Computed values

[r²SCAN+SOC] (110) orthorhombic In2 Pd3 Sb1 surface in Cmcm, no. 63, slab thickness = 12.2 Å: DOS within ~0.2 eV of EF = 0.438 states/eV per atom
[BEEF-vdW] monoclinic C3 Cr2 Ta2 in C2/m, no. 12: DOS within ~0.2 eV of EF = 0.486 states/eV per atom
[DFT (PBEsol)] cubic N1 Ni6 Zn2 in Fm-3m, no. 225: DOS within ~0.2 eV of EF = 0.662 states/eV per atom, modulus of rigidity (Hill average) = 66.84 GPa, isotropic Young's modulus in the Voigt–Reuss–Hill (VRH) scheme = 181.3 GPa, elastic stiffness c11 = 277.4 GPa, elastic stiffness c12 = 176.8 GPa, elastic stiffness c44 = 80.89 GPa
[HSE06 hybrid DFT] tetragonal In1 Pt2 Pu2 in P4/mbm, no. 127 (remark: not the ground state): DOS within ~0.2 eV of EF = 0.518 states/eV per atom, spin polarization near the Fermi level = 15.66 %, maximum atom-resolved spin moment = 4.739 μB